Computed values

1. Hf2VNi3 (R-3m): r2SCAN formation energy -0.34 eV atom⁻¹
2. SnS2 (P-6m2): r2SCANh lowest photon energy hν with α ≥ 10 μm⁻¹ 3.173 eV, reflectance (589 nm) 21.46 %, index of refraction n for 589 nm light 2.726, extinction coefficient at 589 nm 0.028, index of refraction n for 193 nm light 2.909, extinction coefficient at 193 nm 2.245 [expt.: SnS2 (P-3m1): refractive index 2.16 (along c)]